transition state of the gas-phase ligand exchange Ir(Me-amd)(CO)2 + Si2H6 → IrH(CO)2 + CH3NC(CH3)N(CH3)SiH2SiH3, singlet path, step 1 of 2; Me-amd: N,N'-dimethylacetamidinate by ωB97X-D3(BJ) -> Si–N distance (bond formed in the reaction) 3.02 Å, Mayer bond order of the Si–N bond formed in the reaction 0.00
aluminium nitride (#186), ordered alloy formed by replacing 1 out of every 8 N atoms with Bi, wurtzite phase, neutral Al8N7Bi cell with P3m1 symmetry, sheared on the (10-10) plane in the [-12-10] direction, all other stresses relaxed to zero by PBEsol (remark: not checked against measurements; earlier instabilities weren't tested) -> theoretical shear strength at the first true-stress peak 8.15 GPa, engineering shear strain at peak shear stress 19.2 %, change in ideal shear strength relative to the pure host -51.5 %
clean Ge(001)-2×1, reaction AlCl3(g) → AlCl2* + Cl* (dissociative adsorption; the two halves go to the two atoms of one dimer) at whichever two nearby dimer atoms give the lowest path (bare Ge and bare Ge), 2.56 nm² cell by transition-state theory on HSE06-D3(BJ)//r²SCAN+rVV10 (remark: r2SCAN+rVV10 missed its lab check on barriers; the saddle may be that of another motion) -> log10 of the rate constant in s⁻¹ from the adsorbed state at 300 °C 8.3, log10 of the rate constant in s⁻¹ from the adsorbed state at 400 °C 9.0, log10 of the rate constant in s⁻¹ from the adsorbed state at 500 °C 9.5
a-Ga-Zn-O (cation ratio Ga:Zn = 5:1), O atom (neighbours Ga at 1.86 Å (which has 4 O), Ga at 1.91 Å (4 O), Ga at 2.06 Å (5 O); 1.6 Å from the defect) at an O vacancy (charge +2; the missing O was bonded to 2 Ga and 1 Zn; nearest metals Ga at 2.0 Å, Ga at 2.1 Å, Zn at 2.5 Å, Ga at 3.6 Å and Zn at 3.7 Å), broadened by 1 eV, energy scale aligned to the experimental peak of ZnO by LAK with a full core hole on r²SCAN geometries (remark: not checked against measurements; a learned potential made the glass) -> O K-edge XAS peak cross-section (1st of 3 peaks) 1.41 Mb, absolute height of the 2nd of 3 peaks in the oxygen K-edge absorption spectrum 0.53 Mb, O K-edge XANES peak cross-section (peak 3 of 3) 0.49 Mb
rock salt ZnO with S on 2.08% of the anion sites, stress-free, Zn48O47S cell by r²SCAN+rVV10 (remark: not checked against measurements) -> unit-cell parameter a 4.273 Å
outward diffusion of F at the Si-terminated tetragonal MoSi2(112) surface, the most weakly bound atom of an adsorbed layer of 4.8 F atoms/nm² (4 per cell), with the others left on the surface, from its most stable site up to 2.15 Å deep to that on the surface by BEEF-vdW + harmonic transition-state theory on rescaled rev-vdW-DF2 geometries and vibrations (remark: not checked against measurements; a host atom moved far off its site; the highest saddle may be that of a move along the surface; the saddle leads to a state with a displaced host atom) -> common logarithm of the first-order rate constant (s⁻¹) at 200 °C 2.6, common logarithm of the first-order rate constant (s⁻¹) at 300 °C 4.5, common logarithm of the first-order rate constant (s⁻¹) at 400 °C 5.9
Ru(0001) surface with a 1/4 ML p(2×2) oxygen adlayer in hcp hollow sites, C atom (bonded to 2 H and 2 F) of intact adsorbed CH2F2, adsorbate coverage of 0.99 per nm² by r²SCAN ΔSCF on r²SCAN+rVV10 geometries (remark: its lab check passed, but had no case like this) -> EB(C 1s) (EF = 0, calibrated to one experimental line) 289.28 eV
pristine cobalt (0001) substrate, surface Co atom (bonded to 9 Co, and to Ti of the adsorbate; 0.1 Å below the adsorbate-free surface's top heavy atom; one of 2 alike) beside the adsorbed product of the step TiCl3* → TiCl2* + Cl* (earlier: TiCl4 dissociates at its bond to Cl), adsorbate coverage of 1.19 per nm² by r²SCAN+rVV10 (remark: the product may have lower forms) -> shortest Co–Co bond 2.36 Å, max. Co-Co bond distance 2.52 Å, d(Co–Ti_ads) 2.27 Å